{"formula": "ordered W₀.₃₇₅Mo₀.₆₂₅N", "sg": "No. 164", "case": "-3% [1-100] uniaxial strain", "xc": "GGA-PBEsol", "density of states within about 0.4 eV of the Fermi energy [states/eV per atom]": 0.372, "energy relative to the unstrained structure [meV/atom]": 16.85, "uniaxial stress (tension positive) [GPa]": -17.85}
{"formula": "KFeF3", "sg": "P4/mmm", "xc": "rSCAN", "density of states within about 0.4 eV of the Fermi energy [states/eV per atom]": 0.674, "maximum site-projected spin moment [Bohr magnetons]": 3.694, "experiment": "KFeF3 (perovskite, Pm-3m): ordered moment 4.4 μB (for Fe, neutron diffraction)"}